Computed values

hydroxylated α-cristobalite SiO2(101) (single silanols, 4.9 OH/nm²), band of the O-H stretch of OH bonded to Hf and Si (one mode per cell) at the reacting site after the step Hf-O-H* + SiH(NMe2)3 → Hf-O-SiH(NMe2)2* + HNMe2 (earlier: HfCl4 binds at O-H and loses Cl as HCl, then H2O replaces the grafted group's Cl with OH, releasing HCl (three times)), simulation cell of 1.6 nm²
functional: r²SCAN+rVV10
remark: the product may have lower forms
mean length of the bonds involved in the stretch: 0.969 angstrom
Cartesian IFC between the bonded atoms in the bond direction: 46.2 eV/Å²